Within LAK, orthorhombic Ba4AsBr4Cl in No. 71 (remark: doubtful: it includes the strain energy of another functional's geometry) is found to have a mixing energy relative to Ba4AsBr5 and Ba4AsCl5 in the Immm structure of 6.670 meV atom⁻¹.